compound	space group	system	functional	remark	result
Ti2VSi2	P4/mbm	-	r²SCAN	-	density 4.66 g/cm³; energy above competing phases 55 meV/atom; cohesive energy 5.42 eV/atom; states at Fermi level 0.40 per eV per atom
ScNbP	Pnma	(102) surface	DFT-LDA	-	surface energy 2.20 J/m²
NiIrGe2	P21/m	-	r²SCAN	-	energy of formation -0.32 eV per atom
monoclinic Ba24Sc23O60As	Pm, no. 6	-	HSE	-	calculated band gap with spin-orbit coupling 3.28 eV
triclinic BeCd8Mg7Te8Se8	P1, no. 1	-	HSEsol	-	energy of formation -0.87 eV per atom
cubic Rh3HfB	Pm-3m, no. 221	(221) face	r²SCAN	-	work function 4.49 eV
hexagonal BiLiNa	P-62m, no. 189	-	r2SCAN+rVV10	-	shear modulus 19 GPa; Young's modulus 47 GPa
rhombohedral Ga2Zn3Se6	R3, no. 146	(11-20) face	r²SCAN	-	surface energy 0.45 J/m²
MgTi3N4	I4/mmm	-	r2SCAN+rVV10	-	density 4.92 g/cm³; energy above competing phases 1 meV/atom; cohesive energy 6.31 eV/atom; states at Fermi level 0.30 per eV per atom
orthorhombic NiYSi	Pnma, no. 62	(101) face	r²SCAN	on (101), with the saddle 0.39 eV below the gas	barrier to splitting gaseous NH3 in r2SCAN 0.00 eV
RuO2	P42/mnm	-	r²SCAN	-	largest atomic moment 0.75 μB; magnetisation 0.00 T; size of the spin polarisation at Fermi level 0.00 %; lead of parallel spins over the best other order -30 meV per magnetic atom
Mg4CdSe5	P3m1	(11-21) surface	r2SCAN+rVV10	may be polar	surface energy 0.63 J/m²